DFT results

| Compound | Symmetry | System | Functional | Remark | Binding-energy shift of the Ge 2p photoemission peak from its position in the defect-free material [eV] |
|---|---|---|---|---|---|
| diamond-cubic Ge | Fd-3m | Bi on Ge's site next to C on Ge's site, at the measured lattice, charge -1, atom: Ge with 1 C at 1.98 Å and 3 Ge at 2.43 to 2.52 Å, 2.0 Å from the defect | PBEsol ΔSCF on r2SCAN geometries | such values missed their lab check; one k-point can split like atoms by about 0.3 eV | 0.02 |